DFT results

## RbAu3O2 in P-3m1
DFT-PBE results
density: 7.22 g/cm³
cohesive energy: 3.09 eV/atom

## InCr₅Te₈ in C2/m, monoclinic
DFT-PBE results
density: 6.23 g/cm³
energy above competing phases: 28 meV/atom
cohesive energy: 3.20 eV/atom
states at Fermi level: 0.25 per eV per atom

## CaMnF4 in I41/amd
DFT (r2SCAN) results
density: 3.81 g/cm³
energy above competing phases: 30 meV/atom
cohesive energy: 5.01 eV/atom

## Cu₃MoCl₆ in P31m, trigonal
r2SCAN+rVV10 results
density: 3.95 g/cm³
energy above competing phases: 54 meV/atom
cohesive energy: 3.46 eV/atom

## CaSnO₂F₂ in P2₁/c, monoclinic
r2SCAN+rVV10 results
density: 4.74 g/cm³
cohesive energy: 5.09 eV/atom

## cadmium cyanamide in R3̄m, rhombohedral
r2SCAN+rVV10 results
density: 4.85 g/cm³
energy above competing phases: -27 meV/atom
cohesive energy: 4.71 eV/atom

## SrVTe₃ in P6₃/mmc, hexagonal
DFT-PBE results
density: 5.70 g/cm³
energy above competing phases: 201 meV/atom
cohesive energy: 3.54 eV/atom
states at Fermi level: 0.56 per eV per atom

## Rb₂MgSb₄O₁₂ in P3̄1m, trigonal
r2SCAN+rVV10 results
density: 4.52 g/cm³
energy above competing phases: 144 meV/atom
cohesive energy: 4.33 eV/atom
states at Fermi level: 0.27 per eV per atom

## RbPt₄P in P3m1, trigonal
DFT (r2SCAN) results
density: 9.04 g/cm³
energy above competing phases: 180 meV/atom
cohesive energy: 4.63 eV/atom
states at Fermi level: 0.69 per eV per atom

## potassium chromite in P6₃/mmc, hexagonal
r2SCAN+U results
density: 4.27 g/cm³
energy above competing phases: -68 meV/atom

## manganese bromide in C2/m, monoclinic
r2SCAN+U results
density: 4.34 g/cm³
energy above competing phases: 29 meV/atom
observed: MnBr2 (hexagonal, P-3m1): density = 4.39 g/cm³

## LaAuBi₂ in P4/nmm, tetragonal
r2SCAN+rVV10 results
density: 11.32 g/cm³
energy above competing phases: 54 meV/atom
cohesive energy: 4.02 eV/atom
states at Fermi level: 0.37 per eV per atom